the reaction cyclo[C(CH2CH3)(SiCl2)CHCHCHCH]* → (EtCp)* + SiCl2* on Ru/Si-terminated CsCl-type RuSi(110) by optB88-vdW//rev-vdW-DF2 (remark: not checked against measurements) -> reaction energy (each species adsorbed separately) 0.02 eV
the reaction Al(CH3)F* → Al(CH3)* + F* on Ru(0001) by rev-vdW-DF2 (remark: this method puts whole depositions too far uphill) -> reaction energy (each species adsorbed separately) 0.92 eV
amorphous Si3N4 with 4.3 NH2 and 4.3 NH per nm², reaction N-H* + MoCl5 → N-MoCl4* + HCl at a full inhibitor layer of benzoic acid (bound by PhCOOH + NH2* → C7H5O2* + NH3; 4.3 per nm²), 1.16 nm² cell by rev-vdW-DF2//r²SCAN+rVV10 (remark: not checked against measurements; its edge-sharing tetrahedra may be unusually reactive; one patch of a glass that a learned potential made; the slab has a lower form) -> reaction energy (from the separated reactants to the separated products) 2.01 eV
hydroxylated monoclinic ZrO2(001) with 7.5 bridging OH/nm², reaction O-H* + O-Hf(NEtMe)3* → (O)2Hf(NEtMe)2* + HNEtMe (later ligand exchange; following O-H* + Hf(NEtMe)4 → O-Hf(NEtMe)3* + HNEtMe; the grafted Hf is bonded to two O and one OH of the surface), 1.07 nm² cell by RPBE//r²SCAN+rVV10 (remark: not checked against measurements) -> reaction energy (to the separated products) -1.15 eV, reaction energy (to the separated products, at the best site found) -1.15 eV, reaction energy (to the adsorbed products, before desorption) -0.93 eV, desorption energy of the gaseous product -0.22 eV
reaction P2* → 2 P* on Ni-terminated δ-Ni2Si(100) (axes b < a < c) by rev-vdW-DF2 (remark: not checked against measurements; the surface itself rearranges) -> reaction energy (each species adsorbed separately) -0.56 eV
the reaction SiH2CH3* → CH3* + SiH2* on W(110) by optB88-vdW//rev-vdW-DF2 (remark: not checked against measurements) -> reaction energy (each species adsorbed separately) 0.08 eV
surface reaction (CH3)2NNH2_ads → N(CH3)2_ads + NH2_ads at the Hf/N-terminated (100) surface of HfN by rev-vdW-DF2 (remark: not checked against measurements; the program warned about an electronic state) -> reaction energy (each species adsorbed separately) -2.49 eV
Al(CH3)3Br* → Al(CH3)2Br* + CH3* on Mo(321) by rev-vdW-DF2 (remark: this method puts whole depositions too far uphill) -> reaction energy (each species adsorbed separately) -1.56 eV
InN(10-10) clean surface, reaction Si (adatom) + In (top layer) → Si (top layer) + In (adatom) (an adatom's exchange into the top layer), 1.61 nm² cell by HSE06-D3(BJ)//r²SCAN+rVV10 (remark: not checked against measurements; a carrier lies partly on the slab's underside; its electronic state is in doubt) -> reaction energy -2.57 eV
reaction NiCp(NO)* → Ni(NO)* + (Cp)* on Si-terminated NiSi2(111) by r²SCAN+rVV10//rev-vdW-DF2 (remark: this method puts whole depositions too far uphill) -> reaction energy (each species adsorbed separately) 0.13 eV
pristine Si(100) with tilted dimers in a p(2×2) arrangement, reaction Si3H8 → SiH2(SiH3)* + SiH3*, 1.18 nm² cell by r²SCAN+rVV10 (remark: not checked against measurements) -> reaction energy (from the separated reactants to the adsorbed products) -2.82 eV
otherwise H-covered 4H-SiC(11-20), reaction SiH2(g) → SiH2* (addition to dangling bonds; one Si atom bonds to the bare site) at a bare Si atom, a neighbouring C bears H, 1.07 nm² cell by ωB97M-V//r²SCAN+rVV10 with a CCSD(T) cluster correction (remark: not checked against measurements; a structure isn't fully relaxed) -> reaction energy (from the separated reactants to the product) -2.55 eV